First-principles data

| Formula | Case | Theory | Remark | Result |
|---|---|---|---|---|
| HCO adsorbed on the Si-precovered (13.7 nm⁻²), Co/Si-terminated (100) surface of CoSi | slab cell with a surface area of 1.17 nm² | rev-vdW-DF2 | this method missed its lab check on clean surfaces; the surface itself rearranges | ΔE_f (vs. CH4(g), H2O(g), H2(g)) 0.61 eV |
| GaMe3 adsorbed on bare cubic TaN(100), distorted | coverage 0.65 per nm², intact | vdW-DF2 | the same calculation in r2SCAN+rVV10 missed its lab check; the thin slab distorts; the surface is metastable, as it has a lower form | E_ad (negative values indicate attraction to the surface) -0.60 eV |
| electron-impact dissociative attachment of CF2=CH gas producing C2HF + F⁻ | parent molecule: 2,2-difluorovinyl radical | PBE0-D3(BJ)//ωB97X-D3(BJ) | not checked against measurements | thermochemical threshold at 0 K -0.32 eV |
| Si dangling bond (backed by one Ge, one O and one Si) with added CH3 near the interface of HfO2/SiO2 on Si0.75Ge0.25(001) strained to Si | 0.6 Å into the Si0.75Ge0.25 from interface 1, its upper (001) face against SiO2 | HISS | one site in one model; the site was built around H, so may be tight; a lower structure may be missing; not checked against measurements | passivation reaction energy (negative if exothermic) exchanging atoms with graphite and H2 molecules (Fermi level at mid-gap of Si0.75Ge0.25) -1.77 eV; passivation reaction energy (negative if exothermic) from CH4, releasing 1/2 H2 (Fermi level at mid-gap of Si0.75Ge0.25) -0.31 eV |
| rock-salt magnesia | iron at an interstitial site (Fe_i) | DD-RSH-CAM | a lower state may be missing; this method missed its lab check on levels | ZPL energy for hole capture by the +1 charge state 5.62 eV; reorganisation energy λ for hole capture by a centre of charge +1 1.65 eV; mean phonon energy E_ph for capture of a hole by the +1 charge state 62 meV; Huang–Rhys factor S (lower bound, hole capture, q = +1) 26.5; classical barrier for nonradiative hole capture in charge state +1 2.39 eV; emission maximum assuming radiative hole capture by a center of charge +1 3.97 eV |
| amorphous Ta2O5 with 4.7 OH per nm² | tricarbonyl(trimethylenemethane)ruthenium adsorbed on a full inhibitor layer of butanethiol (bound by BuSH + OH* → C4H9S* + H2O; 3.1 per nm²), less one molecule per cell,, 1.27 nm² cell | optB88-vdW//r2SCAN+rVV10 | not checked against measurements; one patch of a glass that a learned potential made; the slab has a lower form | E_ads of the molecule (negative = bound) -1.25 eV |
| wz-AlN:Ca,Ge with 16.7% Ca and 16.7% Ge as percentages of all cation sites | single-domain, fully relaxed Al32Ca8Ge8N48 supercell, one special quasi-random structure | HSE | not checked against measurements | e33 1.11 C/m²; e31 -0.55 C/m²; e15 -0.35 C/m²; effective piezoelectric stress coefficient e31,f of a clamped film -0.94 C/m² |
| low quartz (silicon dioxide) | sodium at an interstitial site (Na_i) | r²SCAN | - | nearest-neighbour Na–O distance, charge state +1 2.18 Å; nearest-neighbour Na–O distance, charge state 0 2.15 Å |